DFT results

compound & symmetry & system & method & vacuum work function [eV] \\
\hline
Cr4Ru(100) surface & #87 & 9.6 Å slab & HSE12s & 4.2 \\
Hf2Nb3TiC6(100) surface & #12 & 14.3 Å slab & BEEF-vdW & 3.8 \\